{"formula": "P21/m Ta2Se3(10-1) on P-421c Pd4S(001)", "xc": "r²SCAN+rVV10", "work of separation (WoS) [J m-2]": 1.51, "closest atomic contact across the interface [Å]": 2.39, "contact potential [eV]": -0.156}
{"formula": "Y6WO12(10-11) covered by hexagonal C(0001)", "xc": "r²SCAN+rVV10 with HSE06 band edges", "remark": "this method failed a lab check: a barrier's change between two metals on one substrate", "electron Schottky barrier [eV]": 1.93, "hole Schottky barrier [eV]": 2.49}
{"formula": "Ag2O3(010)/MgCl2(0001) stack", "xc": "r²SCAN+rVV10 with HSE06 band edges", "barrier height for holes going from the film to the substrate [eV]": 1.86, "barrier height for electrons going from the substrate to the film [eV]": -3.44}
{"formula": "Ni6Dy3Si2", "sg": "Im-3m, cubic", "xc": "r²SCAN", "elastic shear modulus [GPa]": 75, "tensile modulus [GPa]": 188}
{"formula": "Pm-3m YPd3(100) on Fm-3m TaN(100), fit 2", "xc": "r²SCAN+rVV10", "work of separation (WoS) [J m-2]": 2.79, "closest atomic contact across the interface [Å]": 2.42, "contact potential [eV]": 1.79}
{"formula": "ilmenite-type LiNbO3", "sg": "R-3", "xc": "r²SCAN", "ε_misfit on GaN(0001) (best match with symmetry retained) [%]": 5.8, "smallest commensurate supercell area on GaN(0001) with strain ≤ 2% [Å²]": 88, "misfit strain for the best simple symmetry-preserving match to GaN(0001) [%]": 5.8, "lattice mismatch strain with the GaN(0001) substrate at the best simple match [%]": 5.8}
{"formula": "RbGeI3(110)/Ge(100) stack, lattice match 4", "xc": "r²SCAN+rVV10 with HSE06 band edges", "barrier height for holes going from the film to the substrate [eV]": -0.315, "barrier height for electrons going from the substrate to the film [eV]": -0.628}
{"formula": "Fd-3m MgSc2S4(110) on Pnma Ca2Ge(011)", "xc": "r²SCAN+rVV10 with HSE06 band edges", "barrier height for holes going from the film to the substrate [eV]": -2.74, "barrier height for electrons going from the substrate to the film [eV]": -0.828}